Simulation summary

r2SCAN+rVV10 run on Cr3N2 in C2/m, C substituting for N (site 2 of 3), 1 in 18 finished: electronic DOS in a window of about ±0.4 eV centered on the Fermi energy = 0.774 states/eV per atom
v2-sregTM run on InAg3 in P63/mmc, lead incorporated on the indium sublattice (Pb(In)), sublattice concentration 1/6 finished: electronic DOS in a window of about ±0.4 eV centered on the Fermi energy = 0.318 states/eV per atom
PBEsol run on La2Mg3Sr(110) surface in P4/mmm, 11.3 Å thin film finished: workfunction = 3.05 eV
r2SCAN+D3(BJ) run on Al2Si2O7(010) surface in C2/m, 8.1 Å thin film finished: ionization energy = 7.86 eV
r2SCAN run on Cr3InMg2S8 in R-3m, vanadium incorporated on the chromium sublattice, sublattice concentration 1/6 (remark: not the ground state) finished: a = 7.282 Å, unit-cell parameter c = 18.11 Å, mean distance between the dopant and its 6 nearest neighbours = 2.464 Å, relative change in volume per atom = 0.371 %
r2SCAN run on SnAg2Au in P4/mmm, indium incorporated on the tin sublattice (In(Sn)), sublattice concentration 1/8 finished: a = 4.142 Å, unit-cell parameter c = 4.388 Å, mean distance between the dopant and its 12 nearest neighbours = 2.972 Å, relative change in volume per atom = -0.363 %
MS-PBEl run on NiCaN in P42/mmc, copper incorporated on the nickel sublattice (Cu(Ni)), sublattice concentration 1/8 finished: electronic DOS in a window of about ±0.4 eV centered on the Fermi energy = 0.394 states/eV per atom, spin polarisation of the electronic states near the Fermi level = -16.49 %, highest spin moment of any atom = 0.747 μB
HSE06 run on V2MgO5 in Cmcm finished: average volume per atom = 12.6 A^3/atom
r2SCAN+rVV10 run on RuYSi in P4/nmm finished: electronic DOS in a window of about ±0.4 eV centered on the Fermi energy = 0.591 states/eV per atom
r2SCAN+rVV10 run on Ni4Zr3Sb2As2 in Fmm2, neutral arsenic-on-nickel antisite (As(Ni)), 33-atom cell, chemical potentials of the pure elements (remark: doubtful: it includes the strain energy of another functional's geometry) finished: E_form = 1.76 eV
r2SCAN run on Ga2V3TaC2 in P3m1, iron incorporated on the vanadium sublattice (Fe(V)) (site 1 of 3), 16.7% Fe substitution finished: a = 2.983 Å, unit-cell parameter c = 12.80 Å, mean distance between the dopant and its 3 nearest neighbours = 1.999 Å, relative change in volume per atom = -0.929 %
PBEsol run on CuPt2Co in P4/mmm finished: longitudinal acoustic velocity (polycrystalline average) = 4.820 km s⁻¹, S-wave velocity of the polycrystalline material = 2.525 km s⁻¹, Debye temperature from elastic constants = 356.5 K